{"compound": "monoclinic Hf2Pd3", "space_group": "C2/m, No. 12", "method": "r2SCAN", "calculated VBM–CBM gap [eV]": 0.00}
{"compound": "Ag5BiS5", "space_group": "C2/m", "method": "r2SCAN", "intraband plasma frequency [eV]": 3.20, "root-mean-square Fermi velocity [×10⁵ m/s]": 4.64, "product of electrical resistivity ρ and carrier mean free path λ [×10⁻¹⁶ Ω m²]": 23.5, "plasma frequency along the direction where it is lowest [eV]": 2.23, "largest intraband plasma frequency [eV]": 4.08, "ρλ product along the best axis [×10⁻¹⁶ Ω m²]": 14.3}
{"compound": "Rb2TcH9", "space_group": "P-62m", "method": "r2SCAN", "effective hole mass parallel to the ab plane [m0]": 31, "c-axis hole effective mass [m0]": 5.3}
{"compound": "skutterudite BaRu4Sb12", "method": "r2SCAN", "Re ε_r at 633 nm wavelength": 25, "imaginary relative permittivity (2nk) at 633 nm": 14}